Computed values

formula & symmetry & system & experiment & method & remark & result \\
\hline
Ta2Si & I4/mcm & (1 0 1)-oriented surface, 9.8 Å slab & bulk Ta2Si (I4/mcm): band gap 0 eV (metallic, no gap) & RPBE & - & computed band gap 0.00 eV \\
Si2CGe & P3m1 & (11-20)-oriented surface, 6.8 Å slab & - & DFT (PBEsol) & - & ionization energy 4.49 eV \\
Al2Ru2LaB & P4/mmm & Ru(Al)^0, supercell size: 24 atoms, reference: pure elements & - & DFT (PBEsol) & doubtful: it includes the strain energy of another functional's geometry & ΔE_f 2.48 eV \\
ZrTiO4 & C2/m & (110) surface, 3.7 Å film & - & r²SCAN+D3(BJ) & - & E_vac − E_CBM 3.41 eV \\
Zn2Cu5 & C2/m & (0 0 1)-oriented surface, 17.5 Å slab & - & PET-OMat-S (machine-learned potential) & - & E_surf 1.54 J m⁻² \\
Ti5HfN6 & C2/m & H(i)^0, supercell size: 24 atoms, reference: pure elements & - & PET-OMat-S (machine-learned potential) & - & ΔE_f 2.00 eV \\
BiSbSeTe2 & - & two-dimensional structure & - & HSE06 hybrid DFT & - & ionization energy 5.54 eV \\
orthorhombic RuB2 & - & (1 0 0)-oriented surface, 8.6 Å slab & - & BLYP & - & electron work function 4.71 eV \\
Ti2MoNbSi4 & Pmm2 & Hf(Ti) (next to 4 Mo and 6 Si), 1 out of 8 & - & DFT (PBEsol) & - & lattice parameter a 3.234 angstrom; unit-cell parameter b 7.927 angstrom; cell length c 4.622 angstrom; average distance from the dopant site to its 10 nearest neighbors 2.749 angstrom; change in cell volume per atom 1.230 % \\
AlVLi2O4 & P2/m & Hg(Al), 1 out of 4 & - & DFT (PBE) & - & total spin magnetic moment of the cell 6.999 μ_B; largest on-site spin moment 1.609 μ_B \\
Al4InAs4Sb & Imm2 & (0 1 0)-oriented surface, 6.2 Å slab & - & MACE-MPA-0 (machine-learned potential) & - & E_surf 0.55 J m⁻² \\
ReO3-type WO3 & - & Cu(i)^0, calculated in a cell of 32 atoms & - & r2SCAN meta-GGA & doubtful & total spin magnetic moment of the cell 0.332 μ_B; largest on-site spin moment 0.068 μ_B \\
In2GaAlO6 & R3 & Hg substituting for Ga, 1 in 4 & - & r2SCAN meta-GGA & - & total spin magnetic moment of the cell 1 μ_B; largest on-site spin moment 0.154 μ_B \\
ReO3-type AlF3 & - & H(i)^0, calculated in a cell of 32 atoms & undoped AlF3 (R-3c): band gap 11.0 eV (approximate value) & PBEsol+D3(BJ) & - & computed largest E_g near the Fermi energy 4.083 eV; computed electronic gap between occupied and empty levels 4.083 eV \\
Pd2GeSi & Pmn21 & (100) surface, 3.5 Å film & - & DFT-LDA & - & electron work function 5.03 eV \\
SbAs7 & Pm & Si(As) (site 7 of 7), 1 out of 28 & - & PBE+D3(BJ) & - & density of states N(E) averaged over approximately E_F ± 0.4 eV 0.176 states/eV per atom \\